Simulation summary

- ScInS3 (#141), element: In: r2SCAN, with a core hole mean In 3d5/2 binding energy with a core hole 443.80 eV, range of the In 3d5/2 binding energies over the sites 0.46 eV